Calculated properties

Ca₂RhIrN₂ [Pmmm] by r²SCAN => states at the Fermi level 0.39 per eV per atom
Sr₄YTi₃O₁₂ [Im3̄m] by r²SCAN => states at the Fermi level 0.30 per eV per atom
ZrTe₄ [P4/mcc] by r2SCAN+rVV10 => states at the Fermi level 0.24 per eV per atom
PbMn3(BO3)4 [R32] by r2SCAN+U => states at the Fermi level 0.16 per eV per atom
LaCoSb [Cmcm] by r²SCAN => states at the Fermi level 0.71 per eV per atom
MgTa₄Se₈ [P6₃/mmc] by r²SCAN => states at the Fermi level 0.22 per eV per atom
Ti₂NbPt₉ [P4/mmm] by r²SCAN => states at the Fermi level 0.66 per eV per atom
ErMn₄Al₈ [I4/mmm] by r²SCAN => states at the Fermi level 0.28 per eV per atom